- MoF6 on Mo(110) with 5.3 preadsorbed CH3 per nm², slab area 1.12 × 10⁻¹⁴ cm² per cell: r²SCAN+rVV10//rev-vdW-DF2 (remark: the same calculation in rev-vdW-DF2 missed its lab check on clean surfaces) binding energy to the surface (negative if bound) -3.20 eV
- CH3CH2CH2CH3/θ-CuAl2(001) (Al-terminated): r²SCAN+rVV10//rev-vdW-DF2 (remark: the same calculation in rev-vdW-DF2 missed its lab check) binding energy to the surface (negative if bound) -0.35 eV, formation energy relative to CH4(g) and H2(g) 1.86 eV
- AlH2(CH2CHCH2) adsorbed on Al/Co-terminated CoAl(110): RPBE//rev-vdW-DF2 (remark: the same calculation in rev-vdW-DF2 missed its lab check; some starts fell apart, so it may be short-lived) binding energy to the surface (negative if bound) -2.78 eV, formation energy w.r.t. Al(s) + CH4(g) + H2(g) 1.57 eV
- N2 on Ru(0001) bearing a (2×2) quarter layer of O at hcp sites, molecular adsorption, coverage 0.99 nm⁻²: rev-vdW-DF2 (remark: not checked against measurements) ΔE_ads (negative means binding) -0.85 eV
- NiCp2 adsorbed on Si(100)-(2×1), with one OH and one H on each dimer, and every OH on the same side of the row, molecular adsorption, coverage 0.85 nm⁻²: HSE06-D3//r²SCAN+rVV10 (remark: not checked against measurements; at best metastable, as a reacted form is lower in r2SCAN+rVV10) ΔE_ads (negative means binding) -0.62 eV
- SiCl2 adsorbed on hydroxylated monoclinic HfO2(-111), with 2.3 terminal OH and 2.3 bridging OH per nm², coverage 0.76 per nm², intact: rev-vdW-DF2//r²SCAN+rVV10 (remark: not checked against measurements; at best metastable, as a reacted form is lower in r2SCAN+rVV10) ΔE_ads (negative means binding) -1.45 eV
- GaMe3 adsorbed on Si0.5Ge0.5(100)-(2×1), with one Cl on each dimer atom, molecular adsorption, coverage 0.82 nm⁻²: HSE06-D3//r²SCAN+rVV10 (remark: not checked against measurements; one random arrangement of the alloy; at best metastable, as a reacted form is lower in r2SCAN+rVV10) ΔE_ads (negative means binding) -0.43 eV
- adsorbed Cl2 on TMS-capped α-cristobalite SiO2(101), 2.4 O-TMS/nm² and 2.4 OH/nm², molecular adsorption, coverage 0.61 nm⁻²: ωB97M-V//r²SCAN+rVV10 (remark: not checked against measurements; distant slab atoms move, so it may depend on the cell's size; one of several forms of this termination; at best metastable, as a reacted form is lower in r2SCAN+rVV10) ΔE_ads (negative means binding) -0.37 eV
- Pt(MeCp)Me3 adsorbed on amorphous Al2O3 with 7.2 OH per nm², molecular adsorption, coverage 0.90 nm⁻²: rev-vdW-DF2//r²SCAN+rVV10 (remark: not checked against measurements; one small patch, and a learned potential made the glass; the surface is metastable, as it has a lower form) ΔE_ads (negative means binding) -0.84 eV
- HF on hydroxylated β-phase Ga2O3(010), 5.8 terminal and 5.8 bridging OH per nm², molecular adsorption, coverage 0.73 nm⁻²: HSE06-D3//r²SCAN+rVV10 (remark: not checked against measurements; at best metastable, as a reacted form is lower in r2SCAN+rVV10) ΔE_ads (negative means binding) -0.80 eV
- CH3NHCHCH2/Ni(111): RPBE//rev-vdW-DF2 (remark: the same calculation in rev-vdW-DF2 missed its lab check) binding energy to the surface (negative if bound) -0.29 eV, formation energy taking CH4(g), NH3(g) and H2(g) as reference states 3.74 eV
- SiH2Cl2 on an unsupported h-BN monolayer, molecular adsorption, coverage 0.74 nm⁻²: RPBE-D3//r²SCAN+rVV10 (remark: not checked against measurements) ΔE_ads (negative means binding) -0.30 eV
- CH3OH/Pt(111): optB88-vdW//rev-vdW-DF2 (remark: the same calculation in rev-vdW-DF2 missed its lab check) binding energy to the surface (negative if bound) -0.61 eV, formation energy taking CH4(g), H2O(g) and H2(g) as reference states 0.54 eV
- GaN(0001) with NH2 on three of every four top Ga atoms and NH3 on the fourth, with adsorbed OH, molecular adsorption, coverage 0.95 nm⁻²: r²SCAN+rVV10 (remark: not checked against measurements; the slab has an unscreened polarization field; at best metastable, as a reacted form is lower in r2SCAN+rVV10) ΔE_ads (negative means binding) -0.62 eV
- AlCl3 adsorbed on fluorinated bixbyite Y2O3(111) with 3.1 bridging F per nm², molecular adsorption, coverage 0.52 nm⁻²: RPA+rSE@PBEsol//r²SCAN+rVV10 (remark: not checked against measurements; counts from the monomer, though the vapour can be largely dimers) ΔE_ads (negative means binding) -3.46 eV
- HNMe2 adsorbed on β-Si3N4(0001) with 6.0 NH2 and 6.0 NH per nm², molecular adsorption, coverage 0.67 nm⁻²: RPA+rSE@PBEsol//r²SCAN+rVV10 (remark: not checked against measurements) ΔE_ads (negative means binding) -0.37 eV
- WCl5 adsorbed on the clean Rh(111) surface, molecular adsorption, coverage 1.01 nm⁻²: vdW-DF2 (remark: the same calculation in r2SCAN+rVV10 missed its lab check; the clean slab may have lower forms; at best metastable, as a reacted form is lower in r2SCAN+rVV10) ΔE_ads (negative means binding) -2.50 eV
- AlMe3 adsorbed on Cu(100), with half a layer of Cl in fourfold hollows (c(2×2)), molecular adsorption, coverage 0.99 nm⁻²: r²SCAN+rVV10 (remark: not checked against measurements; counts from the monomer, though the vapour can be largely dimers) ΔE_ads (negative means binding) -0.51 eV
- otherwise bare MgO(100) surface with adsorbed acetylacetone enol, molecular adsorption, coverage 0.71 nm⁻²: HSE06-D3//r²SCAN+rVV10 (remark: at best metastable, as a reacted form is lower in r2SCAN+rVV10) ΔE_ads (negative means binding) -1.08 eV
- HCl adsorbed on bare 4H-SiC(11-20), coverage 0.93 per nm², intact: RPA@PBEsol//r²SCAN+rVV10 (remark: not checked against measurements; at best metastable, as a reacted form is lower in r2SCAN+rVV10) ΔE_ads (negative means binding) -0.33 eV
- SiMe3(NMe2) adsorbed on bare TiN(100), molecular adsorption, coverage 0.86 nm⁻²: RPA@PBEsol//r²SCAN+rVV10 (remark: not checked against measurements) ΔE_ads (negative means binding) -0.91 eV
- CH3NCH2/β-Mo2N(001) (mixed Mo/N termination): r²SCAN+rVV10//rev-vdW-DF2 (remark: the same calculation in rev-vdW-DF2 missed its lab check) binding energy to the surface (negative if bound) -2.68 eV, formation energy taking CH4(g), NH3(g) and H2(g) as reference states 0.81 eV
- H2S adsorbed on hydroxylated monoclinic ZrO2(-111), with 2.3 terminal OH, 2.3 bridging OH and 2.3 H2O per nm², coverage 0.75 per nm², intact: r²SCAN+rVV10 (remark: not checked against measurements) ΔE_ads (negative means binding) -0.68 eV
- adsorbed HCHO on Ni–Si-terminated NiSi(010) (lattice constants ordered b < a < c): rev-vdW-DF2 (remark: this method missed its lab check) binding energy to the surface (negative if bound) -2.37 eV, formation energy taking CH4(g), H2O(g) and H2(g) as reference states -0.03 eV
- SiH2Cl2 adsorbed on Si-terminated IrSi(011) (axes b < a < c): r²SCAN+rVV10//rev-vdW-DF2 (remark: the same calculation in rev-vdW-DF2 missed its lab check; some starts fell apart, so it may be short-lived) binding energy to the surface (negative if bound) -0.51 eV, formation energy taking HCl(g), SiH4(g) and H2(g) as reference states -2.18 eV
- InCp adsorbed on fluorinated bixbyite In2O3(111), with 10.1 F per nm², coverage 0.56 per nm², intact: r²SCAN+rVV10 (remark: not checked against measurements; one of several forms of this termination; a bond of the surface opens) ΔE_ads (negative means binding) -1.54 eV
- SiCl3I adsorbed on Si-terminated TiSi(210) (axes b < c < a): r²SCAN+rVV10//rev-vdW-DF2 (remark: the same calculation in rev-vdW-DF2 missed its lab check) binding energy to the surface (negative if bound) -0.84 eV, formation energy (gas-phase reference states: HCl, SiH4, HI, H2) -3.98 eV
- cyclo[CH2CH2CH2CH2CHCH] adsorbed on Si-terminated Mo3Si(110): rev-vdW-DF2 (remark: this method missed its lab check) binding energy to the surface (negative if bound) -0.63 eV, formation energy relative to CH4(g) and H2(g) 4.60 eV
- EtOH adsorbed on a free monolayer of MoS2, molecular adsorption, coverage 0.72 nm⁻²: ωB97M-V//r²SCAN+rVV10 (remark: not checked against measurements) ΔE_ads (negative means binding) -0.33 eV
- SiMe3(NMe2) adsorbed on fluorinated anatase TiO2(101), with 5.2 terminal F and 5.2 bridging F per nm², molecular adsorption, coverage 0.86 nm⁻²: rev-vdW-DF2//r²SCAN+rVV10 (remark: not checked against measurements; the gap nearly closes, so it's sensitive to the cell and method) ΔE_ads (negative means binding) -0.82 eV
- GaEt3 adsorbed on fluorinated wurtzite ZnO(10-10), with 11.9 F per nm², molecular adsorption, coverage 0.75 nm⁻²: HSE06-D3//r²SCAN+rVV10 (remark: not checked against measurements; partly dissociated, with a bond stretched by over 18%; the surface is metastable, as it has a lower form; at best metastable, as a reacted form is lower in r2SCAN+rVV10; a bond of the surface opens) ΔE_ads (negative means binding) -1.17 eV
- HI adsorbed on Ir(111): optB88-vdW//rev-vdW-DF2 (remark: the same calculation in rev-vdW-DF2 missed its lab check; some starts fell apart, so it may be short-lived) binding energy to the surface (negative if bound) -0.70 eV